First-principles data

| formula | symmetry | system | functional | remark | result |
|---|---|---|---|---|---|
| MoCl5/Si(100)-(2×1)-F (one F bonded to each dimer atom) | - | coverage 0.85 × 10¹⁴ cm⁻², molecular state | HSE06-D3//r²SCAN+rVV10 | not checked against measurements; at best metastable, as a reacted form is lower in r2SCAN+rVV10 | adsorption energy (negative if bound) -0.75 eV |
| MgAl2O4 spinel | - | Zn(Al), dopant-favourable growth limit, (Δμ_Zn, Δμ_Al) = (-2.35, -6.77) eV with respect to the elements | r²SCAN with HSE06 band edges + a polaron self-interaction correction | not checked against measurements | formation energy with Fermi level at valence band top (charge 0) 1.45 eV |
| Ta(NtBu)(NEt2)3 adsorbed on bare rutile TiO2(110) | - | coverage 0.65 × 10¹⁴ cm⁻², molecular state | rev-vdW-DF2//r²SCAN+rVV10 | not checked against measurements; depends on the slab's thickness; at best metastable, as a reacted form is lower in r2SCAN+rVV10 | adsorption energy (negative if bound) -1.20 eV |
| zircon-type HfSiO4 | - | (N(O)–N(O)) defect complex, charge +1, spin 1/2, about C1 symmetry, nucleus: O with 1 Si at 1.61 Å and 2 Hf at 2.13 to 2.30 Å, 2.83 Å from the atom with the most spin | PBEsol on HSE06 geometries | a lower, rearranged state exists; the sign means little, as η is near 1 | quadrupole coupling eQVzz/h of ¹⁷O -2.50 MHz |
| ZrC | Fm-3m, No. 225 | vacancy-mediated migration of In, occupying the Zr lattice site, associated with a missing Zr atom | r2SCAN | this method missed its lab check; a lower path may be missing | activation energy of diffusion at a fixed vacancy concentration 2.66 eV |
| C | Fd-3m, No. 227 | (V(C)–H(i)) defect complex, charge -2, Cs symmetry, local vibrational mode: the highest of 2, mainly a stretch of C-H | r2SCAN | may depend on the cell's size and k-points; rough, as the stretch pulls hard on its neighbours | harmonic wavenumber 2782 cm-1; harmonic wavenumber (D in place of the defect's H) 2052 cm-1; harmonic wavenumber (¹³C in place of ¹²C at a C 1.10 Å from the defect's H) 2774 cm-1 |
| TiSi2 | Fddd | Sb migration by the vacancy mechanism, on Si's site, paired with a vacancy of Si, axes a < b < c | optB86b-vdW on r²SCAN geometries | not checked against measurements; activation energies built on it missed their lab check | migration barrier (within the (001) plane) 0.90 eV; upper bound on the migration barrier (in all three dimensions) 0.98 eV; top of the highest hop in which the guest moves (above the lowest guest-vacancy pair) 0.71 eV |
| a shorted capacitor of polar (Pca21) Hf0.5Zr0.5O2 (001) between W(110) electrodes | - | 8 cation planes thick, ordered alloy, bcc W strained to fit the film, abrupt single-domain model, polarization counted from cubic fluorite, with Al in place of all the outermost cations and 1/2 O removed for each outermost cation at its top interface | TASK on r²SCAN+rVV10 geometries | not checked against measurements; such voltages were far off in lab checks, mostly with the wrong sign | built-in voltage (top electron barrier minus bottom, at zero displacement field) 0.26 V |
| BN | F-43m | B on N's site, net spin 1 μB at charge +1 and 2 μB at charge 0 | r2SCAN | the spin is unsure | mass-weighted displacement ΔQ between the charge states (+1/0) 0.83 amu^½ Å; largest displacement of an atom between the charge states (+1/0) 0.18 Å |
| the reaction Al(CH3)3* + WBr5* → Al(CH3)3Br* + WBr4* on W(110) | - | - | harmonic transition-state theory on optB88-vdW//rev-vdW-DF2 | the same calculation in rev-vdW-DF2 missed its lab check on barriers; a bond is so stretched that an adsorbate may be little more than its pieces; only an estimate, as no saddle converged | log10 of the backward rate constant in s⁻¹ (300 °C, per site at unit coverages) 2.5 |
| Ru(0001) with no preadsorbed species | - | gain peak (mostly the antisymmetric C-H stretch of CH3 bonded to C) in the infrared difference spectrum (after less before, reacting groups only, field normal to the surface, 20 cm-1 line width) of the step ZnEt* → Zn* + Et* (earlier: ZnEt2 dissociates at its bond to Et), A_cell = 1.0 nm² | r²SCAN+rVV10 | not checked against measurements; the product may have lower forms | infrared intensity gained (per cell, as that of one line of the same height) 4.8 km/mol |
| bixbyite (Ia-3) In2O3 with a hydroxylated (111) face carrying bridging OH at an areal density of 3.4 nm⁻² | - | Si atom (in Cl5Si2; bonded to 3 Cl and Si) of the adsorbed product of the step O-H* + Si2Cl6 → O-Si(SiCl3)Cl2* + HCl (SiCl3 = trichlorosilyl), 0.56 nm⁻² coverage | r²SCAN on r²SCAN+rVV10 geometries | the product may have lower forms | Bader charge of Si (ground state) 1.86 e; Bader charge of Si (with the core hole, counting its charge) 1.33 e; adsorbate's gain of Bader electrons with the core hole (which overstates the charge transfer) 0.18 |
| additional Cl atom in a-Ru70Ta30 | - | averaged over cells, 50% occupancy of the most stable site in equilibrium with ideal Cl2 gas | RPBE on rescaled r²SCAN geometries | not checked against measurements; a most stable site has a host atom moved to another place, and a lower one may have been missed; a learned potential made the glass | log10 of the gas pressure in bar (25 °C) 55.6; log10 of the gas pressure in bar (100 °C) 46.3; log10 of the gas pressure in bar (400 °C) 29.7 |
| (111)-oriented germanium in which every top surface atom carries one H atom | - | etch step (*Ge)Ge(OH)3 + H2O(g) → *GeH + Ge(OH)4(g) (H2O breaking the last Ge-Ge back bond; once the site has reacted with 2 H2O), 1.25 nm² slab model | transition-state theory on RPBE//r²SCAN+rVV10 | r2SCAN+rVV10 missed its lab check on barriers | log10 of the rate of crossing the barrier in s⁻¹ (from the gas at 1 Torr, per free site, 25 °C) -21.3; log10 of the rate of crossing the barrier in s⁻¹ (from the gas at 1 Torr, per free site, 250 °C) -11.4; log10 of the rate of crossing the barrier in s⁻¹ (from the gas at 1 Torr, per free site, 600 °C) -6.1; log10 of the rate constant of crossing the barrier in s⁻¹ (from the adsorbed state, 25 °C) -13.1 |
| GaN with 33.3% cation-site Gd doping in the layered-hexagonal (h-BN-type) phase, layers held planar | - | on a wurtzite-phase (0001) template at -3% epitaxial strain, single quasirandom Ga32Gd16N48 supercell | PBEsol | not checked against measurements | lattice constant a 3.303 Å; lattice constant c 5.966 Å |
| B-substituted InGaZnO4 (R3m, 25% of the Zn sublattice, 3.1×10²¹ cm⁻³) | - | crystalline, Ga and Zn in distinct layers, ordered neutral dopants, lattice constants fixed at pristine r2SCAN values, dopant site symmetry m, SOC neglected | TASK on r²SCAN geometries | not checked against measurements; the host is distorted throughout the cell; another form is close in energy, and other methods may prefer it | shift of the conduction band edge on doping (aligned at the host's cores) -0.210 eV; spectral weight kept by the conduction band edge 92 %; share of the conduction band edge on B 1.0 % |
| amorphous Al2O3 on an amorphous In3GaZn2O8 substrate | - | O vacancy with added H (charge +3; 1.2 Å into the amorphous In3GaZn2O8 from the interface; nearest its centre are H at 0.0 Å, O at 1.0 Å and O at 1.9 Å) in a stack | PBEsol on HSE06 geometries | atoms' shifts narrowly missed their lab check; one small model of the interface; includes a wider rearrangement of the stack; atoms move off their sites; the passivant doesn't stay bonded at the defect | initial-state O 1s binding-energy shift caused by the defect (one atom 1.0 Å from the defect's centre) 1.77 eV; initial-state O 1s binding-energy shift caused by the defect (one atom 1.9 Å from the defect's centre) 0.37 eV; initial-state Al 2p binding-energy shift caused by the defect (one atom 2.4 Å from the defect's centre) 1.70 eV; initial-state In 3d binding-energy shift caused by the defect (one atom 2.7 Å from the defect's centre) 0.69 eV; initial-state Zn 2p binding-energy shift caused by the defect (one atom 2.7 Å from the defect's centre) 0.43 eV; initial-state O 1s binding-energy shift caused by the defect (one atom 2.8 Å from the defect's centre) 0.91 eV |
| layered hexagonal (held flat) AlN with Mg on 25% of the cation sites and Zr on 25% of the cation sites, with the dopants filling adjacent basal planes in turn | - | Al24Mg12Zr12N48 supercell, cell shape and volume relaxed to zero stress | r2SCAN | not checked against measurements | lattice constant a 3.556 Å; lattice constant c 4.272 Å |
| aqueous conversion of [Ba(C2H4O7P2)(H2O)4]²⁻ (distorted capped trigonal prismatic, singlet, ligand bound by 3 phosphoryl O, protonated at alcohol O) to [Ba(C2H5O7P2)(OH)(H2O)5]²⁻ (dodecahedral, singlet, ligand bound by 2 phosphoryl O, protonated at alcohol O and phosphoryl O) | - | balanced by liquid water; ligand, in any protonation state: 1-hydroxyethane-1,1-diphosphonate | LC-ωPBE-D3(BJ)/SMD//B3LYP-D4 with no outer waters | not checked against measurements | standard Gibbs energy change at 25 °C 27.4 kJ/mol |
| amorphous Ga-Zn oxide (Ga:Zn = 1:2) | - | Zn atom (bonded to 4 O; to 5 O without the defect; 3.94 Å from the defect) at interstitial H (charge +1; as a hydroxyl; nearest metals Ga at 2.4 Å, Zn at 2.5 Å, Zn at 2.5 Å, Zn at 2.7 Å and Zn at 2.7 Å) | HSE06 on r²SCAN geometries | such values missed their lab check; a learned potential made the glass; includes a lasting rearrangement of the glass | quadrupole coupling C_Q of ⁶⁷Zn -16.1 MHz |
| coherently strained Al0.25Ga0.75As on GaAs(001) | - | Al atom (bonded to 1 H at 1.70 Å and 4 As at 2.44 to 2.76 Å; bonded to the added H; 3.9 Å into the Al0.25Ga0.75As from the interface) at interstitial H (charge -1; 4.8 Å into the Al0.25Ga0.75As from the interface) in a stack | PBEsol ΔSCF on HSE06 geometries | atoms' shifts narrowly missed their lab check; one small model of the interface; the alloy is an ordered stand-in; the frozen core made Al's shifts 12% off in test molecules | core-level Al 2p binding-energy shift (relative to the mean line inside the Al0.25Ga0.75As without the defect) -0.68 eV; initial-state part of the Al 2p shift (relative to the mean line inside the Al0.25Ga0.75As without the defect) -0.71 eV; final-state (screening) part of the Al 2p shift (relative to the mean line inside the Al0.25Ga0.75As without the defect) 0.03 eV |
| GaAs | F-43m, No. 216 | interstitial lithium at the 30° Shockley partial with an gallium core, Burgers vector 1/6⟨112⟩, line along ⟨110⟩, glide plane (111), core structure: glide set, with its core atoms paired along the line, one defect per 16.0 Å of line | r2SCAN | this method missed its lab check in Si; includes the potential of a charged line, which depends on the cell | binding energy to the dislocation (positive if they attract, charge +1) 0.71 eV |
| a single Ti adatom at an A step (with a square microfacet) of Ag(111) | - | - | r²SCAN+rVV10 | this method missed its lab check on barriers; the adatom is metastable, as it's lower once it enters or rearranges the surface | hopping barrier on the upper terrace 0.007 eV; hopping barrier along the step's foot 0.239 eV; barrier for descending the step by a hop, from its upper edge 0.621 eV; Ehrlich-Schwoebel barrier by a hop (descent saddle less terrace saddle) 0.614 eV; barrier for descending the step by exchange, from its upper edge 0.194 eV; Ehrlich-Schwoebel barrier by exchange (descent saddle less terrace saddle) 0.187 eV |
| bare amorphous Al2O3 | - | ligand transfer O* + BBr3 → O-BBr2* + Br*, which hands Br to a top Al atom (originally bonded to 3 O), 1.11 nm² cell | RPBE//r²SCAN+rVV10 | not checked against measurements; one patch of a glass that a learned potential made | adsorption energy before reaction (negative if bound) -1.23 eV; reaction energy (from the separated reactants to the product) -1.92 eV |
| post-reaction complex for the gas-phase ligand metathesis InF3 + SiH(CH3)3 → InHF2 + SiF(CH3)3 | - | multiplicity: singlet | ωB97X-D3(BJ) | - | entropy at 298 K and 1 bar relative to the separated reactants -144.2 J/(mol K); total Hirshfeld charge on the first reactant's atoms -0.22 e |
| Ir(CH2CHCH2)(CO)3* + O* → Ir(CO)3* + CH2CH(CH2)O* over Ir(111) at an O precoverage of 7.4 per nm² | - | lateral cell area: 1.61 nm² | rev-vdW-DF2 | the barrier may be far too high, as the path may not begin at the reactant's lowest pose; a lower path, on which other bonds change too, may exist; the barrier may be too low, as DFT didn't follow the whole path; a lower path may have been missed | Ir-C distance in the transition state (breaking bond) 3.29 Å; C-O distance in the transition state (forming bond) 2.49 Å; magnitude of the transition state's imaginary frequency (rigid slab) 356 cm-1; net Bader charge on the adsorbate in the transition state -0.70 e; zero-point correction to the forward barrier -0.17 eV |
| TaN | Fm-3m, No. 225 | (110) facet, N-terminated side of a relaxed 15.5 Å, 1×1 slab whose other side ends in Ta, cut splitting one plane between the faces, N at 1.65 Å depth below the outermost atom | r2SCAN | in r2SCAN the structure is unstable, or nearly so, even before it's strained; may depend on the slab's thickness; r2SCAN probably overstates the clean faces' magnetism; the clean faces are a reconstruction, which may need heat to form; the slab may have begun to change phase, so it may depend on the thickness; the slab has begun to turn into another phase | outward displacement from the bulk site -0.25 Å; lateral displacement from the bulk site 0.12 Å; Bader charge -1.60 e; shortest N-Ta distance 2.073 Å |
| inward diffusion of P at the Mo(111) surface | - | 1.9 P atoms/nm², from its most stable site on the surface to that 2.15 to 4.3 Å deep | BEEF-vdW + harmonic transition-state theory on rescaled rev-vdW-DF2 geometries and vibrations | not checked against measurements; run without spin, though it may be magnetic; the saddle leads to a state with a displaced host atom | log10 of the rate constant in s⁻¹ (200 °C) -48.0; log10 of the rate constant in s⁻¹ (300 °C) -37.6; log10 of the rate constant in s⁻¹ (400 °C) -30.2 |
| alpha-As2Te3 | C2/m | Bi on As's site, on the 4i site with 3 Te neighbours at a mean 2.67 Å, in the growth that favours it most, with chemical potentials relative to the elements of -0.66 eV for Bi and 0 eV for As | r²SCAN+rVV10 with HSE06 band edges | not checked against measurements | formation energy with Fermi level at valence band top (charge 0) 0.14 eV; formation energy with Fermi level in mid gap 0.14 eV |
| amorphous In-Ga-Zn-O (In:Ga:Zn = 2:1:1) | - | O vacancy (charge +2) | r2SCAN | not checked against measurements; a learned potential made the glass; with the core hole its sign may differ; some sites aren't minima in HSE06; some sites include a lasting rearrangement of the glass | scatter (1σ) of the initial-state O 1s binding-energy shift (among 34 sites, each averaged over the O within 4 Å of the defect, relative to the same atoms without it) 0.14 eV |
| Hf(cyclo[CCHCHCHCH])CpCl2 adsorbed on Hf/N-terminated HfN(100) | - | - | rev-vdW-DF2 | this method missed its lab check | formation energy (against Hf(s), CH4(g), HCl(g) and H2(g)) 3.62 eV |
| amorphous In-Ga-Zn-O (In:Ga:Zn = 5:1:3) | - | O atom (neighbours Zn at 1.98 Å (which has 4 O), In at 2.19 Å (5 O), In at 2.30 Å (4 O), In at 2.34 Å (6 O); 3.65 Å from the defect) at an O vacancy (charge 0; the missing O was bonded to 2 In and 2 Zn; nearest metals Zn at 1.5 Å, In at 1.9 Å, In at 2.0 Å, Zn at 2.9 Å and Zn at 3.5 Å), broadened by 1 eV, energy scale aligned to the experimental peak of ZnO | r²SCAN with half a core hole | not checked against measurements; a learned potential made the glass; the structure isn't a minimum in HSE06 | peak cross-section of the O K-edge absorption (1st of 3 peaks) 0.94 Mb; peak cross-section of the O K-edge absorption (2nd of 3 peaks) 1.02 Mb; peak cross-section of the O K-edge absorption (3rd of 3 peaks) 0.52 Mb |